Computed values

Pmc21 MgZnO2 doped with 2.6×10^21 cm^-3 Sb on Mg sites (12.5% substitution), ordered alloy, charge-neutral dopants repeated periodically, cell at the pristine-host r2SCAN lattice, dopant site symmetry m (Cs), spin-orbit omitted by LAK on r²SCAN geometries (remark: not checked against measurements; the host is distorted throughout the cell; another form is close in energy, and other methods may prefer it) → mean energy of the majority-spin Sb p level in the conduction band (above the valence band edge) 4.85 eV, bottom of the majority-spin Sb p level in the conduction band (above the valence band edge) 3.74 eV, top of the majority-spin Sb p level in the conduction band (above the valence band edge) 6.24 eV, filling of the majority-spin Sb p level in the conduction band 0.0 %, share on Sb of the majority-spin Sb p level in the conduction band 37 %